Crystal & Symmetry & Theory & Theoretical density [g/cm3] & Energy above the lowest-energy combination of other phases [meV per atom] & Cohesive energy [eV atom⁻¹] \\
\hline
CsSH & I4/m & r²SCAN+rVV10 & 3.65 & -200 & 3.03 \\